Calculated properties

HSE06 gives monoclinic Ag1 B1 Se2 in Cc (under an applied pressure of 4 GPa) a volume of 20.3 Å³ per atom.
rVV10 gives monoclinic Mo1 S2 Se2 Sn1 in Pm a density of states within about 0.2 eV of the Fermi level of 0.334 states/eV per atom, a shear modulus (Hill average) of 20.10 GPa, a Young's modulus (Hill average) of 50.58 GPa and a Poisson's ratio (Hill average) of 0.258.
HISS predicts that tetragonal As1 In1 in I4/m (remark: doubtful) has a density of states within about 0.2 eV of the Fermi level of 0.390 states/eV per atom.
HSE06 gives orthorhombic Cd1 Hg2 Te3 in Imm2 a calculated smallest direct gap of 0.411 eV.
PBEsol gives monoclinic Ge6 Hf1 Ta1 Ti1 in P2 (under an applied pressure of 4.5 GPa) a volume of 15.7 Å³ per atom.
PBEsol gives cubic CdO$_{2}$ a volume of 12.4 Å³ per atom.
SevenNet-l3i5 (machine-learned potential) predicts that VGaF6 in R-3 (+2.25% biaxial strain in the (0001) plane) has an energy relative to the unstrained cell of 1.699 meV/atom and a mean in-plane stress, positive in tension of 0.925 GPa.
BEEF-vdW gives TaNbPt2 in C2/m (+2.4% biaxial strain in the (001) plane) a volume of 17.1 Å³ per atom.
HSE06+BSE predicts that SrCaS2 in R-3m (+1% biaxial strain in the (10-10) plane) has a binding energy of the lowest direct exciton of 0.390 eV, an energy of the lowest bright exciton of 3.682 eV and a refractive index at 589 nm with excitons of 2.353.
HISS gives orthorhombic Ta3 V1 in Cmcm a calculated band gap of 0.00 eV.
r2SCAN+D3(BJ) predicts that trigonal S5 Se1 Sn2 Zr1 in P3m1 (+0.8% isotropic strain within the (0001) plane) has a lowest optical phonon at the zone centre (negative if imaginary) of 21.56 cm⁻¹.
PBEsol gives orthorhombic Al1 Cu1 in Pnma (in the unit cell of AuAl) a mean distance to the nearest neighbour of 2.570 Å and a mean distance from the Cu site to its 10 nearest neighbours of 2.798 Å.
vdW-DF3-opt1 gives monoclinic Al1 Ga3 La4 in Cm (+2% isotropic strain within the (001) plane) a calculated band gap of 0.00 eV.
WC predicts that CaZrN2 in R-3m has a calculated smallest direct gap of 1.050 eV.
AM05 gives AlB2-type TiB2 in P6/mmm an energy of formation of -1.13 eV per atom. Measurements on TiB2 (P6/mmm) find a formation enthalpy of -323.84 kJ/mol (AlB2 type, 298 K).
WC gives orthorhombic Ba1 Mg2 S3 in Immm (remark: doubtful: it includes the strain energy of another functional's geometry) an energy of formation of -1.70 eV per atom.
r2SCAN+D3(BJ) gives hexagonal S2 Zr1 in P6$_{3}$mc (-3% isotropic strain within the (0001) plane) a volume of 21.9 Å³ per atom.
PBE0 gives trigonal Al1 In3 N3 P1 in P3m1 (remark: doubtful: the run may have ended in a false, metastable or unconverged electronic or spin state) a calculated smallest direct gap of 0.357 eV.
PET-OMat-S (machine-learned potential) gives Co3Ga2Al in P4/mmm a bulk modulus of 172 GPa.
SevenNet-0 (machine-learned potential) predicts that InB2P3 in P3m1 has a lowest optical phonon at the zone centre (negative if imaginary) of 31.32 cm⁻¹.
HSE12s gives L10 FePt (uniaxially strained by +1% along [100]) a calculated band gap of 0.00 eV.
r2SCAN+rVV10 predicts that orthorhombic B1 Co1 in Pnma (-1.5% isotropic strain within the (010) plane) has a density of states within about 0.2 eV of the Fermi level of 0.158 states/eV per atom, an energy relative to the unstrained cell of 5.822 meV/atom and a mean in-plane stress, positive in tension of -8.577 GPa.
LDA predicts that orthorhombic Ag1 In1 Sn1 in Ima2 (remark: doubtful: it includes the strain energy of another functional's geometry) has an energy of formation of -0.03 eV per atom.
r2SCAN predicts that tetragonal Cd3 Pd1 in I4/mmm has a resistivity from phonons at 300 K (in the basal plane) of 6.497 μΩ cm, a resistivity from phonons at 300 K (along c) of 9.397 μΩ cm, an electron-phonon coupling constant λ of 0.332 and an electrons' mean free path at 300 K of 15.47 nm.